{"compound": "amorphous InGaZnO_x (In/Ga/Zn molar ratio 1/3/2)", "system": "O atom (bonded to 2 Ga and 1 Zn; 2.87 Å from the defect) at an O vacancy with one H 2.6 Å away (charge -1; as H on metal; the missing O was bonded to 1 Ga and 3 Zn; the metals nearest to the vacant site are Ga at 1.5 Å, Zn at 1.7 Å, Zn at 1.8 Å, Zn at 3.0 Å and Ga at 3.3 Å)", "method": "HSE06 on r2SCAN geometries", "remark": "such values missed their lab check; a learned potential made the glass; metals trap two of the electrons, and in HSE06 such forms are almost never as stable as charge +1", "C_Q(¹⁷O) [MHz]": -4.19}
{"compound": "amorphous In-Zn mixed oxide with a molar In-to-Zn ratio of 1:5", "system": "O atom (bonded to 1 In and 3 Zn; 2.99 Å from the defect) at an O vacancy holding one H (charge +1; as H on metal; the missing O was bonded to 4 Zn; nearest metals Zn at 1.9 Å, Zn at 2.0 Å, Zn at 2.1 Å, Zn at 3.1 Å and Zn at 3.1 Å)", "method": "r2SCAN", "remark": "such values missed their lab check; a learned potential made the glass", "C_Q(¹⁷O) [MHz]": 2.64, "asymmetry parameter of the nuclear quadrupole interaction": 0.42}